First-principles data

Task: estimate the r2SCAN+U+rVV10 result for MnInI3 [P-6c2].
Answer: magnetization M 0.00 μB per atom

Q: What does r2SCAN+rVV10 give for Mn2TeO6 [P312]?
A: The magnetization M is 0.00 μB per atom.

Task: estimate the DFT (r2SCAN) result for SrZn2 [P63/mmc].
Answer: magnetization M 0.00 μB per atom

Task: estimate the r2SCAN+rVV10 result for VKrF4 [P4/mbm].
Answer: magnetization M 0.00 μB per atom

Task: estimate the DFT (r2SCAN) result for α-ZrNI.
Answer: magnetization M 0.00 μB per atom

Task: estimate the r2SCAN+D4 result for Ag5BiS4 [Cmc21].
Answer: magnetization M 0.00 μB per atom

Q: What does hybrid DFT (HSE06) give for ZnPtO3 [R-3]?
A: The magnetization M is 0.00 μB per atom.

Task: estimate the DFT (PBE) result for LiInO2 [I-42d].
Answer: magnetization M 0.00 μB per atom

Task: estimate the r2SCAN+rVV10 result for CdC6I2 [P63mc].
Answer: magnetization M 0.00 μB per atom

Q: What does r2SCAN+rVV10 give for LiRuBrF5 [P4/n]?
A: The magnetization M is 0.00 μB per atom.

Q: What does DFT (PBE) give for Li15Ga4 [R-3m]?
A: The magnetization M is 0.00 μB per atom.

Task: estimate the DFT-LDA result for MgMnSe2 [I-42d].
Answer: magnetization M 0.00 μB per atom

Task: estimate the r2SCAN+rVV10 result for HfTa3Te2 [P4mm].
Answer: magnetization M 0.00 μB per atom

Task: estimate the DFT (r2SCAN) result for KPH2 [P21/m].
Answer: magnetization M 0.00 μB per atom

Q: What does DFT (PBE) give for cubic antiperovskite Mn3AgN?
A: The magnetization M is 0.00 μB per atom.

Q: What does DFT (r2SCAN) give for LiBeN [P21/c]?
A: The magnetization M is 0.00 μB per atom.